Crystal  Symmetry  System  Functional  Remark  Result
(131) Bi3S6Sn surface  Cmc21, #36  -  PET-MAD, on structures that it relaxed and DFT didn't  on the second side of (131), next to Bi and S  activation energy for dissociative chemisorption of H2(g) (ML potential energies and geometries) 0.571 eV; ΔE‡(H2* dissociation, MLIP//MLIP) 0.65 eV; H2 dissociation TS energy from a machine-learning potential on structures it optimized 0.57 eV; co-adsorption energy of neighbouring H2 fragments from a machine-learning interatomic potential at its own optimised geometries 0.21 eV
(01-18) Ga3MnNi4 surface  R-3m, #166  -  PET-MAD, on structures that it relaxed and DFT didn't  on (01−18), with the saddle 0.87 eV below the gas  activation energy for dissociative chemisorption of H2(g) (ML potential energies and geometries) 0.00 eV
HfSe2  Fd-3m  (100) surface  PET-MAD, on structures that it relaxed and DFT didn't  on (100), nearest to Hf and Se  activation energy for dissociative chemisorption of H2(g) (ML potential energies and geometries) 0.72 eV; ΔE‡(H2* dissociation, MLIP//MLIP) 0.89 eV; H2 dissociation TS energy from a machine-learning potential on structures it optimized 0.72 eV; co-adsorption energy of neighbouring H2 fragments from a machine-learning interatomic potential at its own optimised geometries 0.70 eV
(001) AuFePd2 surface  P4/mmm, #123  -  PET-MAD, on structures that it relaxed and DFT didn't  on the Pd side of (001), next to Pd  activation energy for dissociative chemisorption of H2(g) (ML potential energies and geometries) 0.20 eV; H2 dissociation TS energy from a machine-learning potential on structures it optimized 0.20 eV; co-adsorption energy of neighbouring H2 fragments from a machine-learning interatomic potential at its own optimised geometries -0.21 eV
(101) Mn3P4V surface  Pm, #6  -  PET-MAD, on structures that it relaxed and DFT didn't  on the second side of (101), with the saddle 0.52 eV below the gas  activation energy for dissociative chemisorption of H2(g) (ML potential energies and geometries) 0.00 eV
(111) B4TaW3 surface  Pmm2, #25  -  PET-MAD, on structures that it relaxed and DFT didn't  on the WB side of (111), with the saddle 0.48 eV below the gas  activation energy for dissociative chemisorption of H2(g) (ML potential energies and geometries) 0.00 eV